Computed values

Fe₇Pt₃Ni₂ (P2/m) by DFT (PBEsol) -> lattice parameter a 5.143 angstrom, lattice parameter b 3.679 angstrom, unit-cell parameter c 8.169 angstrom
Cs₂OsO₂Cl₄ (I4/mmm) by HSE06 hybrid DFT -> lattice parameter a 7.387 angstrom, unit-cell parameter c 10.10 angstrom
BeCdGe₂P₄ (I4̄) by r2SCAN meta-GGA -> lattice parameter a 5.443 angstrom, unit-cell parameter c 10.74 angstrom
Ta₃W₂Mo (P2/m) by r2SCAN meta-GGA -> lattice parameter a 2.822 angstrom, lattice parameter b 4.561 angstrom, unit-cell parameter c 7.824 angstrom, density ρ 16.59 g/cm^3, mean distance to the closest neighbouring atom 2.716 angstrom, β (conventional cell) 90.84 degrees
Ge₂Se₃ (R3̄m), phosphorus on the selenium site (6-fold site), 1 of 21 replaced by r²SCAN+rVV10 -> lattice parameter a 3.703 angstrom, unit-cell parameter c 27.67 angstrom, average of the 6 shortest interatomic distances from the doping site 2.613 angstrom, ΔV_atom/V_atom -1.046 %
Hf₂GaC (R3̄m) by r2SCAN meta-GGA -> lattice parameter a 3.279 angstrom, unit-cell parameter c 20.78 angstrom, density ρ 11.30 g/cm^3, mean distance to the closest neighbouring atom 2.429 angstrom, shortest interatomic distance 2.269 angstrom
La₃Rh₂In₃ (P31m), mercury on the indium site, 1 of 9 replaced by r2SCAN meta-GGA -> lattice parameter a 7.728 angstrom, unit-cell parameter c 3.963 angstrom, average of the 10 shortest interatomic distances from the doping site 3.286 angstrom, ΔV_atom/V_atom -0.321 %
Ti₂C, thin film exposing the (100) face, with a thickness of about 10 Å by DFT (PBEsol) -> lattice parameter a 3.086 angstrom, lattice parameter b 5.041 angstrom, mean distance to the closest neighbouring atom 2.078 angstrom, geometric thickness (center to center of the outermost atoms) 8.877 angstrom